Calculated properties

formula  symmetry  functional  remark  highest phonon wavenumber at q = 0 (without LO–TO splitting) [cm-1]
Co1 O6 Te1 Y1  P-31c  r2SCAN+U  without LO-TO splitting  747
F5 N2 Nb1  Imm2  r2SCAN+rVV10  without LO-TO splitting  2416